First-principles data

cubic iridium (Ir) (Fm-3m, #225), free-standing (111) nanofilm (thickness 3.11 nm), 14 layers of atoms, upper face decorated with ordered oxygen adatoms at an areal density of 7.8 nm⁻² / PBEsol + non-self-consistent spin-orbit coupling on rescaled r²SCAN geometries / electronic density of states D(E<sub>F</sub>) per atom of the conducting material: 0.969 states/(eV atom)
clean Ru(0001), Ru atom (bonded to 4 O, and to Ru of the surface) of intact adsorbed RuO4, adsorbed at a surface density of 0.99 × 10¹⁴ per cm² / r²SCAN ΔSCF on r²SCAN+rVV10 geometries (remark: not checked against measurements; partly dissociated, with a bond stretched by over 18%; at best metastable, as a reacted form is lower; less sure for a transition metal in a compound) / E<sub>B</sub>(Ru 3d5/2) + Φ(adsorbate-free surface) − E<sub>B</sub>(Ru 3d5/2 of Ru bonded to 4 O in gas-phase RuO<sub>4</sub>): -9.24 eV / initial-state contribution to ΔCEBE(Ru 3d5/2) w.r.t. Ru bonded to 4 O in an isolated RuO<sub>4</sub> molecule, with the work function φ of the adsorbate-free slab added: -4.76 eV / Ru 3d5/2 binding-energy shift due to final-state effects, relative to ruthenium bonded to 4 oxygen atoms in gaseous RuO<sub>4</sub>, after adding the work function of the surface without adsorbates: -4.48 eV
the aqueous oxidation of the Si-Si bond of Si(OH)F2-SiH3 (a cluster model of silicon) by H2O2, 3 further explicit waters, etchant at 1 mol/L, multistep oxidation / ωB97M-V/SMD//B3LYP-D4 (remark: this method missed its lab check) / Gibbs free energy of the reactant complex relative to the separated reactants at 25 °C: 20.7 kJ/mol / Gibbs free energy of the intermediate (adduct) relative to the separated reactants at 25 °C: 48.0 kJ/mol / relative Gibbs energy of TS2 at 25 °C (forming Si-O, breaking Si-Si and O-O, transferring H, separated reactants = 0): 75.8 kJ/mol / relative Gibbs energy of the post-reaction complex (25 °C, separated reactants as zero): -522.0 kJ/mol
Mo((CH3)3CN)2(N(CH3)2)2 adsorbed on Mo(110) precovered with 24.0 B per nm², cell cross-section 1.75 nm^2 / rev-vdW-DF2 (remark: this method missed its lab check on clean surfaces; the search may have missed a lower arrangement of the layer) / adsorption energy ΔE<sub>ads</sub> (exothermic negative): -3.93 eV
gas-phase dissociative ionization e⁻ + InCpMe2 → InCpMe + CH3⁺ + 2 e⁻ / PBE0-D3(BJ)//ωB97X-D3(BJ) (remark: not checked against measurements) / 0 K thermochemical threshold energy: 12.42 eV
adlayer of RuCp on Al-terminated RuAl(100), cell cross-section 1.61 nm^2 / rev-vdW-DF2 (remark: the program warned about an electronic state) / Φ at 4.3 adsorbates per nm²: 3.90 eV / average QTAIM (Bader) charge per adsorbate at 4.3 nm⁻²: -1.39 e
antipolar orthorhombic (Pbca) Hf<sub>0.5</sub>Zr<sub>0.5</sub>O<sub>2</sub> doped with 6.25 cat.% Al, charge-compensated by oxygen vacancies on 1.56% of the O sites, epitaxial constraint: polar phase (001), biaxial strain -3%, orientation of lowest energy for this phase, 1 SQS, Hf<sub>15</sub>Zr<sub>15</sub>Al<sub>2</sub>O<sub>63</sub> / r2SCAN (remark: not checked against measurements) / film energy relative to the polar orthorhombic phase (Pca2_1) film: -59.5 meV per formula unit
cubic palladium (Pd) (Fm-3m, #225), cadmium as a solute on the (111) face, stepped (557) without reconstruction, close-packed A step with fourfold microfacet, 13.4 Å terrace width, 8.2 Å of step per Cd / PBEsol (remark: not checked against measurements) / step-edge binding energy E<sub>b</sub> (most favourable terrace site to most favourable step site, positive for attraction to the step): 0.12 eV / change in step energy per unit length on moving Cd from the terrace to the step: -15 meV/Å / log₁₀(θ<sub>step</sub>/θ<sub>terrace</sub>) for the most favorable step and terrace sites in the dilute Boltzmann limit at 25 °C: 2.1 / log₁₀(θ<sub>step</sub>/θ<sub>terrace</sub>) for the most favorable step and terrace sites in the dilute Boltzmann limit at 200 °C: 1.3 / log₁₀(θ<sub>step</sub>/θ<sub>terrace</sub>) for the most favorable step and terrace sites in the dilute Boltzmann limit at 400 °C: 0.9
amorphous Ta<sub>2</sub>O<sub>5</sub> sandwiched between TiN(001) electrodes, O atom (bonded to 2 Ta at 1.84 to 2.01 Å with an angle of 163°; 4.3 Å into the amorphous Ta2O5 from the electrode's outer plane) in a stack / r2SCAN (remark: one small model of the interface) / ground-state atoms-in-molecules (AIM) charge on O: -1.18 e
β-Si3N4 (P63/m), interstitial Fe, net spin 2 μB at charge 0 and 3 μB at charge -1, in a metastable form at charge 0 / r²SCAN + one-dimensional multiphonon theory with HSE06 coupling (remark: a lower electronic state was found; from an extrapolated curve; other routes probably dominate; depends on where the coupling is taken; such values missed their lab check badly, and real capture can be far faster) / direct multiphonon hole capture cross-section at 300 K, charge state -1: 3.5e-16 cm²
the gas-phase dissociative ionization e⁻ + VF5 → VF4⁺ + F + 2 e⁻ / r²SCAN-D4//ωB97X-D3(BJ) (remark: not checked against measurements) / 0 K thermochemical threshold energy: 13.30 eV
clean Cu(100), C atom (bonded to 3 H and C) of intact adsorbed EtOH, adsorbed at a surface density of 0.99 × 10¹⁴ per cm² / r²SCAN+rVV10 / smallest bonded C–H distance: 1.09 Å / maximum C–H bond length: 1.10 Å / bond length d(C-C): 1.50 Å / height z (z = 0 at the top heavy atom of the adsorbate-free surface): 3.3 Å
Cu<sub>2</sub>O(100) with 5.6 bridging OH/nm² (model of native copper oxide), reaction Hf(NMe2)4 → Hf(NMe2)3* + NMe2* (Hf(NMe2)4 = tetrakis(dimethylamido)hafnium) at a full inhibitor layer of butylphosphonic acid (bound by BuPO3H2 + OH* → PC4H10O3* + H2O; 5.6 per nm²), less one molecule per cell,, 1.43 nm² surface unit cell, gas-phase pressure of 10 Pa / transition-state theory on optB88-vdW//r²SCAN+rVV10 (remark: not checked against measurements; from a constrained structure, not a true saddle; the reference layer relaxed to a lower form; with estimated vibrations) / base-10 logarithm of the unimolecular rate constant from the adsorbed state in s⁻¹ at 250 °C: -69.6
a-InGaO (In:Ga = 1:1), O atom (bonded to 1 In and 2 Ga at 1.81 to 2.34 Å), sample 4, generated by quenching, no defect introduced / r²SCAN with semicore states (remark: such values missed their lab check; a learned potential made the glass) / oxygen-17 quadrupolar coupling C_Q: 5.71 MHz
cubic In<sub>2</sub>Au (Fm-3m, #225), single-crystalline, (110) top surface, I ∥ [1-10], specularity parameter p = 0 at all surfaces / r²SCAN + a Boltzmann size-effect model (remark: not checked against measurements; its bulk resistivity comes from a calculation that missed its lab check) / resistivity of a 5 nm wide square wire at 295 K: 31.6 μΩ-cm / resistivity of a 10 nm wide square wire at 295 K: 19.4 μΩ-cm / resistivity of a 20 nm wide square wire at 295 K: 13.3 μΩ-cm
pristine amorphous Al<sub>2</sub>O<sub>3</sub>, reaction Hf(NMe2)4 → Hf(NMe2)3* + NMe2* (Hf(NMe2)4 = tetrakis(dimethylamido)hafnium) at a full inhibitor layer of (dimethylamino)trimethylsilane (bound by SiMe3(NMe2) → SiC4H12N* + CH3*; 0.9 per nm²), simulation cell cross-section 1.11 nm² / optB88-vdW//r²SCAN+rVV10 (remark: not checked against measurements; one patch of a glass that a learned potential made) / reaction energy from the separated reactants to the adsorbed products: -0.77 eV